Calculated properties

HSE06 predicts that interstitial N in amorphous Al2O3 (mean over sites) (remark: this method missed its lab check; a learned potential made the glass) has a vertical level above valence band (charge -3 to -2) of 2.02 eV and a vertical level below conduction band (charge -3 to -2) of 3.48 eV.
r2SCAN with HSE06's shift gives melt-quenched amorphous boron magnesium oxynitride (B₀.₅₈Mg₀.₄₂O₀.₈₁₅N₀.₃₁₇) (remark: a learned potential made the glass) a computed Tauc gap of 5.216 eV and a refractive index at 633 nm of 1.684.